Simulation summary

ensemble Monte Carlo (on r²SCAN's valleys corrected by HSE06) predicts that monoclinic Li$_{3}$MgGeP$_{3}$ (No. 9) (bands: hse06, direction: fastest, kelvin: 300, field: 100, length: 50) has a maximum drift velocity of electrons of 0.83 10⁷ cm/s, a field at which electrons reach 90% of their maximum velocity of 200 kV/cm, a fall of the electrons' velocity between the field of its maximum and twice that field of 14 %, a drift velocity of electrons at 100 kV/cm of 0.54 10⁷ cm/s, a mean energy of electrons at 100 kV/cm of 0.053 eV and a mean velocity of electrons over their first 50 nm at 100 kV/cm of 0.52 10⁷ cm/s.

ensemble Monte Carlo (on r²SCAN's valleys corrected by HSE06) predicts that InAlP2 (P-4m2) (bands: hse06, direction: fastest, kelvin: 300, field: 100, length: 50) has a maximum drift velocity of electrons of 1.29 10⁷ cm/s, a field at which electrons reach 90% of their maximum velocity of 47 kV/cm, a fall of the electrons' velocity between the field of its maximum and twice that field of 11 %, a drift velocity of electrons at 100 kV/cm of 1.28 10⁷ cm/s, a mean energy of electrons at 100 kV/cm of 0.212 eV and a mean velocity of electrons over their first 50 nm at 100 kV/cm of 1.45 10⁷ cm/s.